amorphous SiBCN with 8 at.% H (Si28B24N54C8H10 model), reaction Si-N + NH3 → Si-NH2 + H-N of one molecule with one Si-N bond, at one 1.74 Å bond picked as typical, with the attacked Si bonded to 4 N, and the leaving N to 1 B and 2 Si at angles of 116° and 121° to the bond, at the transition state | r2SCAN+rVV10 (remark: the glass is a bond-switching model; other bonds change too; the attacked bond doesn't fully break) | imaginary frequency ω_i of the unstable mode in an otherwise rigid glass: 960 cm-1 | r(Si_attacked–N_leaving): 1.95 Å | distance between the attacked Si and the N of the molecule: 1.84 Å | distance d(N–H) between the molecule's N and the H being transferred: 1.47 Å | distance between the leaving N and the transferred H: 1.19 Å
the reaction Mo(NH)(OH)Cl2* → Mo(OH)Cl2* + NH* on Mo/N-terminated β-Mo2N(001) | r2SCAN+rVV10//rev-vdW-DF2 (remark: this method puts whole depositions too far uphill; the program warned about an electronic state) | ΔE_rxn (species adsorbed separately): 0.50 eV
an isolated pair of neutral As and W atoms, lowest electronic state found, relative to the separate atoms | scalar-relativistic MP2 (remark: not checked against measurements; lacks spin-orbit coupling, which matters here) | potential energy of interaction with the atoms 1 Å apart: 184.9 eV | potential energy of interaction with the atoms 1.1 Å apart: 116.9 eV | potential energy of interaction with the atoms 1.3 Å apart: 47.31 eV | potential energy of interaction with the atoms 1.4 Å apart: 29.33 eV | potential energy of interaction with the atoms 1.5 Å apart: 17.00 eV | potential energy of interaction with the atoms 1.6 Å apart: 8.795 eV
a free-standing (111) film of 5 cation layers cut from polar orthorhombic (Pca21) HfO2, polar axis c, 1×2 cell, with 1 × (O²⁻ added on the positive face and O²⁻ taken off on the negative face) per 90 Å² cell | r2SCAN+rVV10 (remark: the same calculation in HSE06 missed its lab check; the k-mesh can miss a band edge) | bulk-referenced IP on the positive side of the polarization: 7.44 eV | bulk-referenced IP on the negative side of the polarization: 7.20 eV
gaseous TaCl4(O2CH)⁺, doublet, cation of: tetrachloro(formato)tantalum | ωB97X-D3(BJ) | vibrational zero-point energy: 0.809 eV
Cu(111) (clean surface), reaction [C6H3N3]H* + RuO4 → [C6H3N3]ORuO2(OH)* at a full inhibitor layer of benzotriazole (bound by benzotriazole → C6H4N3* + ½ H2; 4.7 per nm²), 1.48 nm² cell, gas at 10 Pa | transition-state theory on r2SCAN+rVV10 (remark: not checked against measurements; from a constrained structure, not a true saddle; the adsorbed precursor is ionized, so this holds only at about one per cell; with estimated vibrations) | log10 of the net rate per site in s⁻¹ at 150 °C, ignoring competing reactions: -0.3 | log10 of the net rate per site in s⁻¹ at 250 °C, ignoring competing reactions: -0.1 | log10 of the net rate per site in s⁻¹ at 350 °C, ignoring competing reactions: 0.1
gas-phase dissociation BH2(NMe3)⁺ → BH(NMe3) + H⁺ | ωB97M-V//ωB97X-D3(BJ) (remark: not checked against measurements; a ground state's spin is unsure) | dissociation energy D_0: 12.47 eV
4H-carborundum [P6_3mc], As interstitial defect | DD-RSH-CAM (remark: a lower state may be missing; the guest may have taken a host atom's site; this method missed its lab check on levels) | full width at half maximum of the emission band at 300 K for electron capture at charge +2: 0.50 eV